* near-interfacial V_O defect with one S atom added, a-SiO2 on a-InGaZnO4, model #2, 1.7 Å into the amorphous SiO2 from interface 1: DFT (r2SCAN) (remark: one site in one model; the same calculation in HSE06 missed its lab check) transition level above valence band of amorphous InGaZnO4 (+2/0) 0.58 eV